tetragonal TiSrO$_{3}$ (I4/mcm), migration of the Ar interstitial, net charge 0 | HSE06 | migration barrier within the (1 -1 0) plane 0.82 eV
orthorhombic ZrCaO$_{3}$ (Pnma), Ca diffusion via vacancies, ion charge: 2, path: the easiest | r2SCAN on a learned potential's paths | barrier height for migration 2.82 eV
polar orthorhombic HfO$_{2}$ (Pca2$_{1}$), migration of the La interstitial, triply positive | r²SCAN (remark: In r2SCAN a form with the displaced host atom further from the guest, or the host further rearranged, lies up to 0.3 eV below the lowest compact form; The r2SCAN search in 96 sites also met a path whose top is at only about 2.9 eV) | [0 0 1] migration barrier 3.14 eV | upper limit of the migration energy within the (0 1 0) plane 3.35 eV | three-dimensional diffusion barrier (upper limit) 4.03 eV
ordered zinc-blende SiGe (F-43m), migration of the P interstitial, singly positive | HSE06 | three-dimensional migration energy 0.47 eV
zinc-blende BAs, migration of the Zn interstitial, net charge 0 | r²SCAN (remark: In r2SCAN a form with the displaced host atom further from the guest, or the host further rearranged, lies up to 0.3 eV below the lowest compact form; this method missed its lab check) | three-dimensional diffusion barrier 0.76 eV
bulk 2H-MoS$_{2}$, migration of the Li interstitial, singly positive | CCSD(T) embedded in RPA+ (remark: The program warned of gap_may_close; this method missed its lab check) | migration energy within the (0 0 1) plane 0.53 eV
zinc-blende GaAs, P–vacancy pair moving on the As sublattice, singly positive | RPA+ on r2SCAN's orbitals (remark: this method missed its lab check) | three-dimensional diffusion barrier 2.57 eV
β-Ga$_{2}$O$_{3}$, migration of the Ti interstitial, net charge +4 | HSE06 (remark: this method missed its lab check) | [0 0 1] migration barrier 0.87 eV
CsCl-type CuSc, migration of the Cu interstitial, path: the easiest | r2SCAN on a learned potential's paths | barrier height for migration 0.40 eV
hexagonal BN, migration of the Ni interstitial, net charge 0 | CCSD(T) embedded in RPA+ (remark: In this method r2SCAN's two structures are level within 0.03 eV, so they probably aren't its own minimum and saddle, and its own barrier may be higher; It builds on RPA+ on HSE06's orbitals, in which r2SCAN's saddle lies below its minimum, so those structures may not suit this method either; this method missed its lab check) | migration energy within the (0 0 1) plane 0.03 eV
wurtzite-derived BeSiN$_{2}$, Be diffusion via vacancies, ion charge: 2, path: the easiest | HSE06 on a learned potential's paths | barrier height for migration 2.01 eV
In$_{2}$S$_{3}$ (R-3c), S diffusion via vacancies, ion charge: -2, path: the easiest | r2SCAN on a learned potential's paths | barrier height for migration 1.00 eV